Computed values

compound, space group, system, method, remark, result
cubic Ti₂RuRh, Fm3̄m, "neutral ruthenium vacancy, pure-element reservoirs, 32-atom supercell", DFT-PBEsol, -, defect formation energy 1.87 eV
cubic HfCo₂, Fd3̄m, "neutral cobalt vacancy, 24-atom host supercell", DFT-r2SCAN, -, density of states within about 0.4 eV of the Fermi level 0.859 states/eV per atom; spin polarisation near the Fermi level -30.88 %; net spin moment of the cell 14.24 μB; largest spin moment on one atom 1.243 μB
DyTiGe, -, "(001) film, about 8 Å thick, with Sc for the outermost Dy", HLE17, -, calculated band gap 0.00 eV
monoclinic MnAu₂Ag₆(001), C2/m, 12.1 Å thin film, DFT-PBEsol, -, work function 4.46 eV
orthorhombic ZrSSe, Pmn2₁, "neutral sulfur vacancy (site 2 of 2), pure-element reservoirs, 24-atom supercell", DFT (LDA), doubtful: it includes the strain energy of another functional's geometry, defect formation energy 3.92 eV
HgGeTe, P3m1, "Ga substituting for Hg, 25% Ga", DFT (LDA), -, density of states within about 0.4 eV of the Fermi level 0.345 states/eV per atom
orthorhombic UWB₄, Cmmm, -, DFT-r2SCAN, doubtful, net moment 0.31 μB per atom
W3MoS4Te4, Cm, -, DFT (LDA), -, calculated smallest direct gap 1.144 eV